At the HSEsol level, AuLiCuPSe4 in I-4 (remark: doubtful: the cell and its end members may not have kept one structure) shows an energy of mixing from AuCu2PSe4 and AuLi2PSe4 in the I-42m structure of 0.667 meV/atom.